Simulation summary

Crystal & Case & Theory & Remark & Stable charge with the Fermi level at the VBM of Si [e] & Stable charge with the Fermi level at the CBM of Si [e] \\
\hline
Si(001)/SiO$_{2}$ interface & Si dangling bond (backed by three Si, a model of the Pb1 centre) with added O near the interface, z = 0.7 Å into Si, with z = 0 at interface 2 & TASK & one site in one model; shallow levels aren't counted; a lower structure may be missing; the passivant also bonds to other atoms; the defect moves or rebonds away from this site; a nearby site is lower & 0.00 & -1 \\